Computed values

1. Ca2Pt7GaP3 [I-4m2], neutral Pt vacancy (site 1 of 4), 26-atom cell, from the pure elements: PBEsol defect formation enthalpy ΔHf 1.25 eV
2. MoPtNi4 [No. 216], substitutional Co impurity at the Ni site, 1 in 16: r²SCAN+rVV10 substitution energy 0.34 eV
3. Sc4RuRh2Sn [R-3m], neutral Sn-on-Sc antisite (14-fold site), 32-atom cell, from the pure elements: r2SCAN defect formation enthalpy ΔHf 0.75 eV
4. CdAt3 [No. 5], neutral At vacancy defect (site 1 of 4), 32-atom cell, Cd-rich: LDA (remark: doubtful: it includes the strain energy of another functional's geometry) defect formation enthalpy ΔHf 1.64 eV
5. TiTaZnC (11-20) [No. 160], 7.7 Å film: HSE06 workfunction 3.17 eV
6. Co8Si [I4/mmm], (110) surface, 5.2 Å film: SevenNet-0 (machine-learned potential) surface formation energy 2.56 J/m^2
7. ScAsS3 [Pnma], Bi substituting for As, 1 in 8: rVV10 substitution energy -0.73 eV
8. YSc2AlN4 [No. 166], neutral Al vacancy defect, 32-atom cell, from the pure elements: PBEsol (remark: doubtful) defect formation enthalpy ΔHf 7.87 eV